Q: What does ωB97X-D3(BJ) give for gaseous BI (name: boron monoiodide)?
A: The Hirshfeld charge of the boron atom is -0.01 e and the Hirshfeld charge of the iodine atom is 0.01 e.

Q: What does ωB97X-D3(BJ) give for gaseous B(O)H (name: hydridooxoboron)?
A: The Hirshfeld charge of the boron atom is 0.33 e, the Hirshfeld charge of the oxygen atom is -0.35 e and the Hirshfeld charge of the hydrogen atom is 0.02 e.

Q: What does ωB97X-D3(BJ) give for gaseous BH(CO) (name: carbonylhydridoboron)?
A: The Hirshfeld charge of the boron atom is 0.11 e, the Hirshfeld charge of the hydrogen atom is -0.01 e, the Hirshfeld charge of the carbonyl ligand is -0.10 e, the unpaired spin population on boron from Hirshfeld analysis is 0.97, the unpaired spin population on hydrogen from Hirshfeld analysis is 0.04 and the Hirshfeld N$_{α}$ − N$_{β}$ for the carbonyl ligand is 0.98.

Q: What does ωB97X-D3(BJ) give for gaseous BH(NMe2)2⁺ (doublet, cation of: bis(dimethylamino)borane)?
A: The Hirshfeld charge of the boron atom is 0.19 e, the Hirshfeld charge of the lone H atom attached to the central B atom is -0.03 e, the lowest Hirshfeld group charge among the N(CH3)2 ligands is 0.40 e, the highest charge on one dimethylamino ligand from Hirshfeld population analysis is 0.44 e, the unpaired spin population on boron from Hirshfeld analysis is -0.05 and the integrated spin density on the monoatomic H ligand of the central B (Hirshfeld partitioning) is 0.00.

Task: estimate the ωB97X-D3(BJ) result for gaseous BMe (name: methylboron).
Answer: Hirshfeld charge of the boron atom 0.00 e and methyl ligand charge (Hirshfeld) 0.00 e

Q: What does ωB97X-D3(BJ) give for gaseous BH(OEt)⁺ (singlet, cation of: ethoxohydridoboron)?
A: The Hirshfeld charge of the boron atom is 0.57 e, the Hirshfeld charge of the lone H atom attached to the central B atom is 0.08 e and the net charge on the OC2H5 ligand from Hirshfeld population analysis is 0.34 e.

Task: estimate the ωB97X-D3(BJ) result for gaseous BCl(NH2) (name: amidochloroboron).
Answer: Hirshfeld charge of the boron atom 0.08 e, Hirshfeld charge of the chlorine atom -0.10 e, stockholder (Hirshfeld) charge on the amido ligand 0.02 e, unpaired spin population on boron from Hirshfeld analysis 0.77, unpaired spin population on chlorine from Hirshfeld analysis 0.13 and Hirshfeld spin population ρ$_{s}$(amido) 0.10

Q: What does ωB97X-D3(BJ) give for gaseous B(SiH3)Cl2 (name: dichloro(silyl)borane)?
A: The Hirshfeld charge of the boron atom is 0.07 e, the summed Hirshfeld charge of the atoms in the silyl ligand is 0.03 e and the charge on each chlorine atom by Hirshfeld partitioning is -0.05 e.